Computed values

| Crystal | Space group | Case | Theory | Remark | Specific surface energy [J/m^2] |
|---|---|---|---|---|---|
| ScY2AlO6 | P-6m2 | (11-20) surface plane, 3.5 Å film | r2SCAN meta-GGA | - | 1.10 |
| LiRh | P-6m2 | (11-20) surface plane, 5.3 Å film | GGA-PBE | doubtful: it includes the strain energy of another functional's geometry | 1.65 |
| δ′-Ti2N | I41/amd | (110) surface, 4.4 Å film | GGA-PBEsol | - | 2.99 |
| PbSn4Se5 | I4/mmm | (110) surface plane, 12.0 Å film | GGA-PBEsol | doubtful | 0.16 |